Compound & Space group & System & Method & Energy relative to the ferromagnetically initialized state [meV per Fe atom] \\
\hline
Fe3GaC & Pm-3m & no spin & PBEsol & 45.17 \\